First-principles data

1. AgCaCl₅Tl₂ (#36): r²SCAN+rVV10 effective mass of electrons 0.69 m₀